Computed values

indium gallium oxide (amorphous, 2 In per 1 Ga), O atom (bonded to 2 In and 2 Ga; 3.10 Å from the defect) at an O vacancy (charge +2; the missing O was bonded to 2 In and 1 Ga; nearest metals In at 2.2 Å, In at 2.2 Å, Ga at 2.9 Å, In at 3.1 Å and Ga at 3.2 Å) by DFT (r2SCAN) (remark: such values missed their lab check; a learned potential made the glass) -> ¹⁷O NMR quadrupolar coupling parameter C_Q 4.49 MHz, quadrupole asymmetry parameter η 0.80
indium gallium oxide (amorphous, 3 In per 1 Ga), O atom (neighbours Ga at 1.91 Å (which has 4 O), In at 2.25 Å (5 O), In at 2.26 Å (5 O), In at 2.53 Å (6 O); 3.18 Å from the defect) at an O vacancy (charge +2; the missing O was bonded to 2 In and 2 Ga; nearest metals Ga at 2.3 Å, In at 2.3 Å, Ga at 2.4 Å, In at 2.6 Å and Ga at 3.4 Å) by DFT (r2SCAN) (remark: such values missed their lab check; a learned potential made the glass; includes a lasting rearrangement of the glass) -> ¹⁷O NMR quadrupolar coupling parameter C_Q 2.83 MHz, quadrupole asymmetry parameter η 0.84
gallium zinc oxide (amorphous, 1 Ga per 5 Zn), O atom (bonded to 1 Ga and 3 Zn; to 1 Ga and 2 Zn without the defect; 3.72 Å from the defect) at interstitial H (charge -1; as a hydroxyl; nearest metals Zn at 2.4 Å, Zn at 2.5 Å, Zn at 2.6 Å, Zn at 2.6 Å and Zn at 2.8 Å) by HSE06 on r2SCAN geometries (remark: such values missed their lab check; a learned potential made the glass; it may ionize in a larger cell; metals trap two of the electrons, and in HSE06 such forms are almost never as stable as charge +1; includes a lasting rearrangement of the glass) -> ¹⁷O NMR quadrupolar coupling parameter C_Q 3.06 MHz
amorphous oxide with a metal composition of In:Ga:Zn = 1:3:6, O atom (bonded to 2 Ga and 2 Zn; 3.44 Å from the defect) at an O vacancy holding one H (charge +1; as H on metal; the missing O was bonded to 1 Ga and 3 Zn; nearest metals Zn at 1.6 Å, Ga at 2.3 Å, Zn at 2.5 Å, Ga at 3.0 Å and Zn at 3.2 Å) by HSE06 on r2SCAN geometries (remark: such values missed their lab check; a learned potential made the glass) -> ¹⁷O NMR quadrupolar coupling parameter C_Q 3.75 MHz
gallium zinc oxide (amorphous, 2 Ga per 1 Zn), O atom (bonded to 1 Ga and 2 Zn; 3.21 Å from the defect) at interstitial H (charge -1; as a hydroxyl; nearest metals Zn at 2.3 Å, Ga at 2.4 Å, Ga at 2.5 Å, Ga at 2.7 Å and Ga at 2.8 Å) by HSE06 on r2SCAN geometries (remark: such values missed their lab check; a learned potential made the glass; metals trap two of the electrons; includes a lasting rearrangement of the glass) -> ¹⁷O NMR quadrupolar coupling parameter C_Q 4.57 MHz
amorphous oxide with a metal composition of In:Ga:Zn = 1:4:1, O atom (bonded to 2 Ga and 1 Zn; to 1 In, 2 Ga and 1 Zn without the defect; 3.63 Å from the defect) at an O vacancy (charge +2; the missing O was bonded to 2 Ga and 1 Zn; nearest metals Ga at 1.6 Å, Ga at 2.4 Å, Zn at 2.7 Å, Ga at 3.0 Å and Ga at 3.5 Å) by LAK on r2SCAN geometries (remark: such values missed their lab check; a learned potential made the glass; includes a lasting rearrangement of the glass) -> ¹⁷O NMR quadrupolar coupling parameter C_Q 4.67 MHz
gallium zinc oxide (amorphous, 5 Ga per 1 Zn), O atom (bonded to 3 Ga and 1 Zn; to 2 Ga and 2 Zn without the defect; 3.26 Å from the defect) at interstitial H (charge -1; as a hydroxyl; nearest metals Ga at 2.3 Å, Ga at 2.4 Å, Ga at 2.4 Å, Zn at 2.7 Å and Ga at 3.1 Å) by LAK on r2SCAN geometries (remark: such values missed their lab check; a learned potential made the glass; metals trap two of the electrons; includes a lasting rearrangement of the glass) -> ¹⁷O NMR quadrupolar coupling parameter C_Q -3.53 MHz
amorphous oxide with a metal composition of In:Ga:Zn = 4:1:1, O atom (bonded to 4 In and 1 Zn; 3.19 Å from the defect) at an O vacancy holding one H (charge +1; as H on metal; the missing O was bonded to 4 In; nearest metals In at 2.1 Å, In at 2.2 Å, In at 2.3 Å, In at 2.8 Å and In at 3.8 Å) by HSE06 on r2SCAN geometries (remark: such values missed their lab check; a learned potential made the glass; the sign means little, as η is near 1) -> ¹⁷O NMR quadrupolar coupling parameter C_Q -1.02 MHz
indium gallium oxide (amorphous, 1 In per 1 Ga), O atom (bonded to 3 Ga at 1.85 to 1.95 Å), melt-quench model no. 7, without defects by LAK on r2SCAN geometries (remark: such values missed their lab check; a learned potential made the glass) -> ¹⁷O NMR quadrupolar coupling parameter C_Q 6.82 MHz
amorphous In-Ga-Zn oxide (In:Ga:Zn = 2:1:2), O atom (bonded to 1 In, 1 Ga and 1 Zn; 3.83 Å from the defect) at an O vacancy holding one H (charge +1; as H on metal; the missing O was bonded to 1 In and 3 Zn; nearest metals Zn at 1.9 Å, Zn at 2.3 Å, Zn at 2.5 Å, In at 2.8 Å and Zn at 3.8 Å) by HSE06 on r2SCAN geometries (remark: such values missed their lab check; a learned potential made the glass) -> ¹⁷O NMR quadrupolar coupling parameter C_Q 4.59 MHz
amorphous In-Ga-Zn oxide (In:Ga:Zn = 2:1:3), O atom (bonded to 1 In and 3 Zn; 3.32 Å from the defect) at an O vacancy (charge 0; the missing O was bonded to 1 In, 1 Ga and 2 Zn; nearest metals Zn at 1.6 Å, Zn at 1.6 Å, In at 2.0 Å, Ga at 2.3 Å and Zn at 3.3 Å) by LAK on r2SCAN geometries (remark: such values missed their lab check; a learned potential made the glass; the sign means little, as η is near 1) -> ¹⁷O NMR quadrupolar coupling parameter C_Q 2.26 MHz
amorphous In-Ga oxide (In:Ga = 1:2), O atom (bonded to 1 In and 3 Ga; 3.08 Å from the defect) at an O vacancy (charge 0; the missing O was bonded to 2 In and 1 Ga; nearest metals Ga at 1.5 Å, In at 1.8 Å, In at 2.3 Å, Ga at 3.4 Å and Ga at 3.4 Å) by LAK on r2SCAN geometries (remark: such values missed their lab check; a learned potential made the glass) -> ¹⁷O NMR quadrupolar coupling parameter C_Q 2.98 MHz